Simulation summary

LAK run on ordered Mo0.25W0.75Se2, two-dimensional crystal finished: ionization potential (IP) = 5.4 eV